First-principles data

formula & space group & case & method & remark & energy of substitution [eV] \\
\hline
In2SiO5 & P-1 & substitutional Pb on the In site (site 4 of 4), 1 out of 8 & SevenNet-0 (machine-learned potential) & - & 2.15 \\
stannite-type Cu2HgSnSe4 & - & substitutional Pb on the Sn site, 1 out of 5 & HSE06 & doubtful: it includes the strain energy of another functional's geometry & 0.81 \\
Cu9Zn2Ge & P4/mmm & substitutional Al on the Zn site, 1 out of 8 & PET-OMat-S (machine-learned potential) & - & -0.47 \\
Na2TlPO4 & I-42m & substitutional N on the O site, 1 out of 16 & r2SCAN & - & 4.96 \\
Ge2ZrTiO6 & R3m & substitutional Al on the Ge site (site 2 of 2), 1 out of 6 & MACE-MPA-0 (machine-learned potential) & - & -1.00 \\
Pt2Cu3 & C2/m & substitutional Zn on the Pt site, 1 out of 12 & r2SCAN & - & -0.60 \\
TaMnB4 & P6/mmm & substitutional Co on the Mn site, 1 out of 8 & SOGGA & doubtful: it includes the strain energy of another functional's geometry & 0.82 \\
MgZr6Al & P4/mmm & substitutional Mn on the Mg site, 1 out of 4 & PET-OMat-S (machine-learned potential) & - & 0.84 \\
Y5ScN6 & C2/m & substitutional Si on the N site (site 2 of 2), 1 out of 24 & r²SCAN+D3(BJ)-ATM & - & 6.43 \\
MgSnPAs & I2_12_12_1 & substitutional Bi on the Sn site, 1 out of 8 & PET-OMAD-S (machine-learned potential) & - & 1.15 \\
Y6In2N & Fm-3m & substitutional Ge on the In site, 1 out of 8 & HSE06 & doubtful & 0.25 \\
hexagonal WC & - & substitutional Au on the W site, 1 out of 18 & OFR2 & doubtful: it includes the strain energy of another functional's geometry & 5.53 \\
AgGaSTe & I2_12_12_1 & substitutional Bi on the Te site, 1 out of 8 & r²SCAN+D3(BJ) & - & 1.54 \\
Sc4Ga3Si & Pmm2 & Ge substituting for Si, 1 in 4 & HSE06 & - & -0.13 \\
Zr2AuGe2 & P4/mbm & substitutional Ti on the Zr site, 1 out of 12 & r2SCAN & - & 0.69 \\
ZrRhP & Pnma & substitutional Au on the Rh site, 1 out of 8 & MACE-MPA-0 (machine-learned potential) & - & 1.96 \\
Sr3SiCl2 & C2/m & substitutional S on the Cl site, 1 out of 10 & r2SCAN & - & -0.27 \\
HfZr2Se2Te4 & P1 & substitutional Sb on the Te site (site 1 of 4), 1 out of 16 & LDA & doubtful: it includes the strain energy of another functional's geometry & 1.18 \\
B6P5Sb & Cm & S substituting for P (site 4 of 5), 1 in 10 & r²SCAN+rVV10 & - & 1.66 \\
ZrNbGa & I4/mmm & substitutional Cd on the Ga site, 1 out of 10 & BEEF-vdW & doubtful: it includes the strain energy of another functional's geometry & 1.97 \\
NpCu2Ge2 & I4/mmm & substitutional Ag on the Cu site, 1 out of 10 & LDA & doubtful: it includes the strain energy of another functional's geometry & 0.60 \\
CdZn3Se2Te2 & P3m1 & substitutional Hg on the Cd site, 1 out of 4 & HSE06 & doubtful: it includes the strain energy of another functional's geometry & 0.71 \\
Ti2Ga & I4/mmm & Zr substituting for Ti, 1 in 18 & MACE-MPA-0 (machine-learned potential) & - & 0.21 \\
β-ZnP2 & P21/c & Ni substituting for P (site 3 of 4), 1 in 16 & LAK & doubtful: it includes the strain energy of another functional's geometry & 2.40 \\
Mg2Zn3Se2Te3 & Cm & substitutional In on the Zn site (site 1 of 3), 1 out of 9 & r²SCAN+D3(BJ)-ATM & - & 1.34 \\
AgHg2InTe4 & I-42m & substitutional I on the Te site, 1 out of 16 & GAM & doubtful: it includes the strain energy of another functional's geometry & -0.36 \\
ilmenite-type ZnSnO3 & - & substitutional As on the Sn site, 1 out of 8 & PET-OMat-S (machine-learned potential) & - & 1.80 \\
Rh2Zn4GeSi & P-6m2 & substitutional Au on the Rh site (next to 3 Ge and 8 Zn), 1 out of 8 & PBEsol & - & 1.45 \\
Bi2Sb2S3 & R-3m & substitutional Pb on the Sb site, 1 out of 8 & r²SCAN+D3(BJ) & - & 0.58 \\
InHS & P-1 & substitutional Sb on the S site, 1 out of 8 & LDA & doubtful: it includes the strain energy of another functional's geometry & 2.54 \\
WMo2S3Se3 & P3m1 & substitutional Ta on the Mo site (next to 3 S and 3 Se), 1 out of 8 & PET-OMat-S+D3(BJ) (machine-learned potential) & - & -0.51 \\
Pt3Al & P4/mbm & substitutional Sc on the Pt site (site 3 of 3), 1 out of 24 & HSE06 & doubtful: a label or description may not fit the structure that was computed & -2.46 \\